Computed values

compound & space group & method & remark & formation energy from the elements [eV atom⁻¹] \\
\hline
orthorhombic AsCa$_{2}$N$_{3}$ & Cmc2$_{1}$, No. 36 & GGA-PBEsol & - & -0.72 \\
orthorhombic ordered GeSe$_{0.5}$S$_{0.5}$ & Pmc2$_{1}$, No. 26 & r2SCAN-L & doubtful: it includes the strain energy of another functional's geometry & -0.26 \\
hexagonal Cu$_{2}$Rh & P$\bar{6}$2m, No. 189 & r2SCAN+rVV10 & - & 0.17 \\
tetragonal ordered LiMg$_{0.5}$Hg$_{0.5}$As & P$\bar{4}$m2, No. 115 & GGA-PBEsol & - & -0.53 \\
Sn2Sb2Te4Se & Cm & HSE & - & -0.16 \\
rhombohedral IrO$_{3}$ & R$\bar{3}$c, No. 167 & r²SCAN & - & -0.61 \\
NbRh2Al & Fm-3m & PET-MAD-S 1.6 (machine-learned potential) & - & -0.68 \\
orthorhombic Cl$_{4}$Na$_{2}$Zn & Cmmm, No. 65 & PET-OMat-S (machine-learned potential) & - & -1.66 \\
hexagonal AsGaLa$_{2}$Ni$_{2}$ & P$\bar{6}$m2, No. 187 & GGA-PBEsol & - & -0.78 \\
tetragonal Co$_{3}$Ni$_{2}$Pt & P4/mmm, No. 123 & OFR2 & doubtful: it includes the strain energy of another functional's geometry & 0.03 \\
monoclinic Cd$_{6}$S$_{2}$SeTe$_{3}$ & C2, No. 5 & r²SCAN & doubtful: it includes the strain energy of another functional's geometry & -0.50 \\
In4NP2As & Pm & GGA-PBEsol & - & -0.06 \\
triclinic LiMgSc$_{4}$ & P$\bar{1}$, No. 2 & HSE & - & 0.03 \\
hexagonal CuSnSr & P6$_{3}$/mmc, No. 194 & r²SCAN & - & -0.45 \\
monoclinic Ba$_{5}$MgS$_{6}$ & C2/m, No. 12 & r²SCAN & - & -2.21 \\
cubic Al$_{4}$Co$_{3}$Sc & Im$\bar{3}$m, No. 229 & LDA & - & -0.28 \\
tetragonal CoCu$_{2}$InSn$_{8}$ & I4/mmm, No. 139 & optB86b-vdW & doubtful: it includes the strain energy of another functional's geometry & 0.04 \\
trigonal F$_{6}$In$_{2}$Zr & P$\bar{3}$m1, No. 164 & rVV10 & - & -2.96 \\
Mo3Pd & Pm-3n & mBEEF & - & 0.08 \\
tetragonal CuScY & I4mm, No. 107 & OFR2 & - & -0.12 \\
rhombohedral AsRbSn & R3m, No. 160 & LDA & - & -0.39 \\
tetragonal BiNY$_{2}$ & P4/nmm, No. 129 & r2SCAN+SOC & - & -1.51 \\
monoclinic GaN$_{6}$Sc$_{5}$ & Cm, No. 8 & GGA-PBEsol & - & -1.48 \\
cubic GeNb$_{6}$Pt & Pm$\bar{3}$, No. 200 & SG4 & - & -0.38 \\
SrAgO2 & P4/mmm & r²SCAN & - & -1.67 \\
tetragonal NbTa$_{2}$W$_{3}$ & P4/mmm, No. 123 & GGA-PBEsol & - & -0.08 \\
rhombohedral AuInLaPd & R3m, No. 160 & LAK & doubtful: it includes the strain energy of another functional's geometry & -0.74 \\
rhombohedral GaLa$_{2}$Se & R$\bar{3}$m, No. 166 & MACE-MPA-0 (machine-learned potential) & - & -1.22 \\
monoclinic ordered Cd$_{0.2}$Hg$_{0.8}$S$_{0.2}$Se$_{0.2}$Te$_{0.6}$ & Cm, No. 8 & AM05 & doubtful: it includes the strain energy of another functional's geometry & -0.24 \\
tetragonal FeMnTe$_{2}$ & P$\bar{4}$m2, No. 115 & rVV10 & - & -0.01 \\
monoclinic ordered Rb$_{0.5}$K$_{0.5}$O$_{3}$ & C2/m, No. 12 & MACE-MPA-0 (machine-learned potential) & doubtful: it relaxed to a cell whose proportions differ from the given one's by over 8% & -0.87 \\
rhombohedral LaO$_{6}$Y$_{3}$ & R3, No. 146 & LDA & doubtful: it includes the strain energy of another functional's geometry & -3.84 \\